Q: What does HSE06 ΔSCF on r2SCAN geometries give for an O atom (neighbours Ga at 1.84 Å (which has 4 O), Ga at 1.86 Å (4 O), Zn at 1.95 Å (4 O)) in gallium zinc oxide (amorphous, 1 Ga per 1 Zn) (undefected host, quenched structure no. 6) (remark: not checked against measurements; a learned potential made the glass)?
A: The core-level O 1s binding-energy shift (relative to its element's mean in the defect-free film) is 0.43 eV.

Q: What does LAK ΔSCF on r2SCAN geometries give for an O atom (of a hydroxyl; neighbours Zn at 1.94 Å (which has 5 O), In at 2.19 Å (4 O), Ga at 2.32 Å (5 O); H at 0.988 Å; 0.99 Å from the defect) at interstitial H (charge -1; as a hydroxyl; nearest metals Zn at 2.4 Å, Zn at 2.4 Å, Ga at 2.6 Å, In at 2.7 Å and Ga at 3.0 Å) in amorphous InGaZnO_x (In/Ga/Zn molar ratio 1/3/6) (remark: a learned potential made the glass; metals trap two of the electrons, and in HSE06 such forms are almost never as stable as charge +1; includes a lasting rearrangement of the glass; without the cell's charged background, about 0.2 eV higher per unit of positive charge)?
A: The core-level O 1s binding-energy shift (relative to its element's mean in the defect-free film) is 0.45 eV.

Task: estimate the r2SCAN ΔSCF on HSE06 geometries result for an O atom (bonded to 3 Al at 1.77 to 1.92 Å; 3.2 Å from the defect's centre; 3.2 Å into the amorphous Al2O3 from the interface) at an O vacancy with added H (charge +1; 0.9 Å into the amorphous Al2O3 from the interface) in a stack of amorphous Al2O3 on (-201) β-Ga2O3 (remark: atoms' shifts narrowly missed their lab check; one small model of the interface; the glass has partly ordered; includes this model's interface dipole).
Answer: core-level O 1s binding-energy shift (relative to the mean line inside the β-Ga2O3 without the defect) 0.56 eV

Q: What does HSE06 ΔSCF on r2SCAN geometries give for an O atom (of a hydroxyl; neighbours Ga at 1.90 Å (which has 4 O), Zn at 1.97 Å (4 O); H at 1.032 Å; 1.03 Å from the defect) at interstitial H (charge +1; as a hydroxyl; nearest metals Ga at 2.3 Å, Zn at 2.3 Å, Ga at 2.7 Å, Ga at 3.0 Å and Ga at 3.6 Å) in gallium zinc oxide (amorphous, 5 Ga per 1 Zn) (remark: a learned potential made the glass; without the cell's charged background, about 0.2 eV higher per unit of positive charge)?
A: The core-level O 1s binding-energy shift (relative to its element's mean in the defect-free film) is 0.62 eV.

Task: estimate the HSE06 ΔSCF on r2SCAN geometries result for a Hf-for-Al substitution complexed with an O monovacancy in rhombohedral lanthanum aluminum oxide (R-3c) (charge +1, atom: O with 1 Al at 1.86 Å, 1 Hf at 2.01 Å and 4 La at 2.59 to 2.93 Å, 2.0 Å from the defect) (remark: such values missed their lab check).
Answer: core-level O 1s binding-energy shift (relative to the perfect crystal) 0.46 eV

Q: What does HSE06 ΔSCF on r2SCAN geometries give for an O atom (neighbours In at 2.02 Å (which has 5 O), In at 2.03 Å (6 O), Zn at 2.09 Å (5 O); 3.99 Å from the defect) at an O vacancy (charge +2; the missing O was bonded to 4 In; nearest metals In at 2.0 Å, In at 2.6 Å, In at 2.6 Å, In at 2.7 Å and In at 3.6 Å) in amorphous In-Ga-Zn oxide (In:Ga:Zn = 4:1:1) (remark: not checked against measurements; a learned potential made the glass; includes a lasting rearrangement of the glass; without the cell's charged background, about 0.2 eV higher per unit of positive charge)?
A: The core-level O 1s binding-energy shift (relative to its element's mean in the defect-free film) is -0.76 eV.

Q: What does r2SCAN ΔSCF on r2SCAN+rVV10 geometries give for an O atom (in C3H9O5Si; bonded to O and C) of the adsorbed product of the step O-SiMe(OMe)2* + O3 → O-Si(OMe)2(OOOMe)* (earlier: SiMe(OMe)3 binds at O-H and loses OMe as MeOH) on α-cristobalite SiO2(101) slab with single (Q3) silanols at a coverage of 4.9 nm⁻² (adsorption density 0.61 nm⁻²) (remark: not checked against measurements; the product may have lower forms; less sure, as electrons probably drifted into a level that the hole pulls down)?
A: The core-level O 1s binding-energy shift (relative to O bonded to O in gaseous O3) is -1.74 eV and the final-state (screening) part of the O 1s shift (relative to O bonded to O in gaseous O3) is -1.29 eV.

Task: estimate the r2SCAN ΔSCF result for an Ir-for-Ga substitution in monoclinic gallia (charge 0, on the Ga site with 6 O at 1.94 to 2.07 Å, atom: O with 3 Ga at 1.88 to 2.06 Å and 1 Ir at 2.08 Å, 2.1 Å from the defect) (remark: such values missed their lab check).
Answer: core-level O 1s binding-energy shift (relative to the same site in the perfect crystal) 0.25 eV, core-level O 1s binding-energy shift (relative to the mean over O's sites in the perfect crystal) 0.35 eV, initial-state part of the O 1s shift (relative to the same site in the perfect crystal) 0.39 eV and final-state (screening) part of the O 1s shift (relative to the same site in the perfect crystal) -0.14 eV

Q: What does r2SCAN ΔSCF on r2SCAN+rVV10 geometries give for an O atom (bonded to H and C, and to La of the surface; donating an H bond to O) of intact adsorbed hexafluoroacetylacetone (enol) on (0001)-oriented hexagonal La2O3 with a hydroxylated surface carrying 10.0 OH sites per nm² (adsorption density 0.83 nm⁻²) (remark: its lab check passed, but had no case like this; one of several forms of this termination; the surface is metastable, as it has a lower form; the substrate's O line converged slowly; a bond of the surface opens; a little less sure, as it converged slowly)?
A: The core-level O 1s binding-energy shift (relative to the substrate's own line) is 4.14 eV and the final-state (screening) part of the O 1s shift (relative to the substrate's own line) is 1.75 eV.

Task: estimate the PBEsol ΔSCF on HSE06 geometries result for an O atom (bonded to 1 H at 1.00 Å, 1 Si at 1.70 Å and 1 Hf at 2.26 Å; bonded to the added H; at the SiO2/HfO2 interface nearest the channel's lower face) at interstitial H (charge +1; 0.2 Å into the amorphous SiO2 from the SiO2/HfO2 interface nearest the channel's lower face) in a stack of HfO2/SiO2/Si(110) (remark: atoms' shifts narrowly missed their lab check; one small model of the interface).
Answer: core-level O 1s binding-energy shift (relative to the same atom without the defect) 1.79 eV, initial-state part of the O 1s shift (relative to the same atom without the defect) 1.22 eV and final-state (screening) part of the O 1s shift (relative to the same atom without the defect) 0.57 eV

Task: estimate the HSE06 ΔSCF on r2SCAN geometries result for an O atom (of a hydroxyl; neighbours Ga at 2.03 Å (which has 5 O), Ga at 2.06 Å (5 O), In at 2.49 Å (5 O); H at 0.983 Å; 0.98 Å from the defect) at interstitial H (charge -1; as a hydroxyl; nearest metals Ga at 2.4 Å, Ga at 2.5 Å, Ga at 2.6 Å, Ga at 3.0 Å and In at 3.1 Å) in amorphous InGaZnO_x (In/Ga/Zn molar ratio 1/4/1) (remark: a learned potential made the glass; metals trap two of the electrons, and in HSE06 such forms are almost never as stable as charge +1; without the cell's charged background, about 0.2 eV higher per unit of positive charge).
Answer: core-level O 1s binding-energy shift (relative to its element's mean in the defect-free film) 1.32 eV

Task: estimate the r2SCAN ΔSCF on HSE06 geometries result for an O atom (bonded to 1 Ga at 1.83 Å and 2 Hf at 2.16 to 2.25 Å; 3.1 Å from the defect's centre; 0.8 Å into the amorphous HfO2 from the interface) at In on Hf's site (charge -1; 0.6 Å into the amorphous HfO2 from the interface) in a stack of bilayer of a-HfO2 on top of a-InGaZn4O7 (remark: atoms' shifts narrowly missed their lab check; one small model of the interface).
Answer: core-level O 1s binding-energy shift (relative to the same atom without the defect) -0.11 eV